{"compound": "tetragonal intermetallic MgLaSn", "space_group": "No. 139", "method": "PET-OMat-S (machine-learned potential)", "minimum optical phonon frequency ω_min at the Γ point (imaginary modes negative) [1/cm]": 63.54}